Simulation summary

When As on Se's site in Cd2TeSe in P-4m2 is calculated with the study of a defect (r2SCAN+rVV10, against HSE06's band edges, with one trapped carrier's self-interaction removed), the ΔEf of the defect at midgap under optimal growth conditions for its formation is 0.68 eV.
We ran the study of a defect (r2SCAN, against HSE06's band edges) on Bi replacing Se in magnesium zinc selenide MgZn3Se4 in P-43m and found that its ΔEf of the defect at midgap under optimal growth conditions for its formation is 1.74 eV.